Computed values

- fluorinated (1̄11) surface of monoclinic HfO₂ with 18.3 F atoms per nm², surface Hf atom (bonded to 5 F and 3 O; 1.8 Å below the surface's top heavy atom; one of 3 alike): HSE06 ΔSCF on r2SCAN+rVV10 geometries (remark: its lab check passed, but had no case like this; the surface is metastable, as it has a lower form; less sure for a transition metal in a compound) ΔBE(Hf 4f7/2) vs. the substrate peak 0.81 eV